DFT results

Within PBEsol ΔSCF on r2SCAN+rVV10 geometries, a surface Al atom (bonded to 3 O, and to O of the adsorbate; 0.2 Å below the adsorbate-free surface's top heavy atom) beside adsorbed atomic O on pristine surface of amorphous Al2O3 (coverage 0.90 per nm²) (remark: one small patch, and a learned potential made the glass; its calibration, in a metal, may not carry over) is found to have an Al 2p3/2 BE (vs. E_vac of the adsorbate-free surface, one-point calibration to experiment) of 79.66 eV.
Within PBEsol ΔSCF on r2SCAN+rVV10 geometries, a surface Al atom (bonded to 9 Al, and to Ti of the adsorbate; level with the adsorbate-free surface's top heavy atom; one of 2 alike) beside intact adsorbed TiCl4 on clean (111) surface of aluminum (coverage 0.91 per nm²) (remark: its lab check passed, but had no case like this) is found to have an Al 2p3/2 core-level binding energy (CLBE, Fermi-level reference, aligned to one measured peak) of 72.54 eV and an Al 2p3/2 binding energy shift relative to the substrate peak of -0.11 eV.
Within HSE06 ΔSCF on r2SCAN+rVV10 geometries, an Al atom (bonded to 3 Cl, and to 2 N and Al of the surface) of intact adsorbed AlCl3 on pristine AlN (10-10) facet (coverage 1.08 per nm²) (remark: its lab check passed, but had no case like this; its calibration, in a metal, may not carry over; at best metastable, as a reacted form is lower) is found to have an Al 2p3/2 BE (vs. E_vac of the adsorbate-free surface, one-point calibration to experiment) of 80.20 eV.
An Al atom (in AlCl2; bonded to 2 Cl, and to 2 O of the surface) of reacted AlCl3 (split into AlCl2 (on O) and Cl (on Si)) on dried amorphous SiO2 substrate with exposed, strained silicon sites and 1.4 × 10¹⁴ free OH groups per cm² (coverage 0.69 per nm²) was studied in PBEsol ΔSCF on r2SCAN+rVV10 geometries (remark: its lab check passed, but had no case like this; one small patch, and a learned potential made the glass; the surface is metastable, as it has a lower form; its calibration, in a metal, may not carry over; other products may be lower), where its Al 2p3/2 BE (vs. E_vac of the adsorbate-free surface, one-point calibration to experiment) equals 80.58 eV.
A surface Al atom (bonded to 6 Ru and 4 Al, and to Al of the adsorbate; 0.1 Å below the adsorbate-free surface's top heavy atom) beside intact adsorbed AlMe3 on bare RuAl(110) (coverage 1.00 per nm²) was studied in r2SCAN ΔSCF on r2SCAN+rVV10 geometries (remark: its lab check passed, but had no case like this; its calibration, in a metal, may not carry over), where its Al 2p3/2 core-level binding energy (CLBE, Fermi-level reference, aligned to one measured peak) equals 71.72 eV.
Within RPBE ΔSCF on r2SCAN+rVV10 geometries, an Al atom (bonded to 3 N, and to O of the surface) of intact adsorbed Al(NMe2)3 on Ru(0001), with a quarter layer of O in hcp hollows (2×2) (coverage 0.99 per nm²) (remark: its lab check passed, but had no case like this; its calibration, in a metal, may not carry over) is found to have an Al 2p3/2 core-level binding energy (CLBE, Fermi-level reference, aligned to one measured peak) of 73.10 eV.
Within PBEsol ΔSCF on r2SCAN+rVV10 geometries, an Al atom (in CH3Al; bonded to C, and to 3 Si and 3 Co of the surface) of reacted AlMe3 (split into CH3Al (on Co and Si) and 2 × CH3 (on Si)) on CoSi2(111) (bare, Si-Co-Si termination) (coverage 0.91 per nm²) (remark: its lab check passed, but had no case like this; its calibration, in a metal, may not carry over; other products may be lower) is found to have an Al 2p3/2 core-level binding energy (CLBE, Fermi-level reference, aligned to one measured peak) of 72.66 eV.
A surface Al atom (bonded to 6 Ni and 4 Al, and to Cl of the adsorbate; level with the adsorbate-free surface's top heavy atom) beside adsorbed atomic Cl on pristine NiAl (110) facet (coverage 1.08 per nm²) was studied in PBEsol ΔSCF on r2SCAN+rVV10 geometries (remark: its lab check passed, but had no case like this; its calibration, in a metal, may not carry over), where its Al 2p3/2 core-level binding energy (CLBE, Fermi-level reference, aligned to one measured peak) equals 72.89 eV.